We ran DD-RSH-CAM on LiH (P6_3/mmc) and found that its calculated energy by which the lowest direct gap exceeds the band gap with the DD-RSH-CAM functional is 1.38 eV.